Simulation summary

When hexagonal LaCuSb in P6_3/mmc, #194 is calculated with rSCAN, the E_f is -0.90 eV atom⁻¹.
We ran r²SCAN+SOC on tetragonal TiPdCu in I4mm, #107 and found that its E_f is -0.45 eV atom⁻¹.
When TiMnSn2O8 in Immm is calculated with PBEsol, the E_f is -2.03 eV atom⁻¹.
We ran r2SCAN on hexagonal HfZr2MoN4 in P-6m2, #187 and found that its E_f is -1.41 eV atom⁻¹.